Simulation summary

AgInCr4Se8 [F-43m] (at 600 K) was studied in r2SCAN, where its κ_lat equals 2.7 W/m·K, its phonon thermal conductivity of the isotopically pure crystal equals 2.7 W/m·K, its lattice thermal conductivity at a grain size of 100 nm equals 1.7 W/m·K, its thermal diffusivity α (lattice only) equals 1.5 mm²/s, its ρc_v equals 1.82 MJ/(m³ K) and its mode-heat-capacity-weighted average anharmonic linewidth as a percentage of frequency equals 2.3.
Within r2SCAN+rVV10 and r2SCAN, PdGeSe₃ [C2/m, No. 12] is found to have an αe of 0.140, a stabilisation energy of the electron polaron of 4.0 meV, an e⁻ polaron eff. mass of 0.36 m_e, a hole Fröhlich coupling constant of 0.246, a polaronic binding energy of a hole of 7.2 meV and a hole polaron effective mass of 1.1 m_e.
Ni₂CrTi₃(PO₄)₆ [R3, No. 146] (at 600 K) was studied in r2SCAN+U, where its median phonon MFP for thermal transport equals 21 nm, its thermal-conductivity-weighted median phonon group velocity equals 4.0 km s⁻¹ and its median lifetime of heat-carrying phonons equals 3.5 ps.
Hole-type charge carriers in rock salt praseodymium monophosphide was studied in r2SCAN + spin-orbit coupling (remark: The undoped crystal's own electrons and holes change the coefficient by 10 μV/K or more up to 10²⁰ per cm³ at 300 K, up to 10²¹ at 600 K and up to 10²¹ at 900 K, and the second set's often at heavier doping and lower temperature too. Those values, of which some even have their sign reversed, hang on the overlap, and on giving electrons and holes the same relaxation time. r2SCAN can close a real gap. In the DFT code and without spin-orbit coupling, HSE06 gives these bands no gap), where its peak relaxation-time-normalized power factor at 300 K equals 5.1 ×10¹⁰ W/(m K² s), its peak relaxation-time-normalized power factor at 600 K equals 20 ×10¹⁰ W/(m K² s) and its peak relaxation-time-normalized power factor at 900 K equals 41 ×10¹⁰ W/(m K² s).